tetragonal FeS2Tl in I-42d by DFT-r2SCAN => lead of parallel spins over the best other order -554 meV per magnetic atom
orthorhombic CuNa6O6Pd2 in Immm by DFT-r2SCAN => lead of parallel spins over the best other order -2 meV per magnetic atom
monoclinic As6Fe5Ni in C2/m by DFT-r2SCAN => lead of parallel spins over the best other order -89 meV per magnetic atom
rhombohedral F6FeRh in R-3 by r2SCAN+U => lead of parallel spins over the best other order 4 meV per magnetic atom
triclinic Cs3FeMnS4 in P1 by DFT-PBE => lead of parallel spins over the best other order -557 meV per magnetic atom
tetragonal BaO3V in P4mm by r2SCAN+U => lead of parallel spins over the best other order -48.3 meV per magnetic atom
Mn5Pd13Ge2 in Amm2 by DFT-PBE => lead of parallel spins over the best other order 9 meV per magnetic atom
tetragonal Cu2O4P in I-42m by vdW-DF3-opt2 (remark: the magnetic order is undecided) => lead of parallel spins over the best other order 5 meV per magnetic atom
trigonal Co2Cs2O5 in P-3c1 by DFT-r2SCAN => lead of parallel spins over the best other order -527 meV per magnetic atom
rhombohedral AgCl6LiV2 in R3 by r2SCAN+U => lead of parallel spins over the best other order -5 meV per magnetic atom
hexagonal AsNiU in P6_3/mmc by DFT-r2SCAN => lead of parallel spins over the best other order -53 meV per magnetic atom
orthorhombic VO (vanadium monoxide) in Amm2 by r2SCAN+U => lead of parallel spins over the best other order -450 meV per magnetic atom
orthorhombic CoGaMg in Pnma by DFT-r2SCAN => lead of parallel spins over the best other order -72 meV per magnetic atom
hexagonal MnSe2Tl in P6_3/mmc by DFT-r2SCAN => lead of parallel spins over the best other order 73 meV per magnetic atom
monoclinic CdI7MnW in C2 by r2SCAN+U+rVV10 => lead of parallel spins over the best other order -83 meV per magnetic atom
triclinic Br7PdSi in P-1 by r2SCAN+rVV10 (remark: the magnetic order is undecided) => lead of parallel spins over the best other order 0.0 meV per magnetic atom
orthorhombic Fe2N3Sr in Cmc2_1 by DFT-r2SCAN => lead of parallel spins over the best other order -356 meV per magnetic atom
rhombohedral F6MnW in R-3 by r2SCAN+U => lead of parallel spins over the best other order -18 meV per magnetic atom